O vacancy with Mg in place of Hf beside it near the interface of amorphous HfO2 on amorphous SiO2, 0.3 angstroms inside the HfO₂ (amorphous) from interface 1 by TASK (remark: one site in one model; shallow levels aren't counted) -> stable charge state at the VBM of amorphous HfO₂ 0.00 e, stable defect charge for the Fermi level at the bottom of the conduction band of amorphous HfO₂ -2 e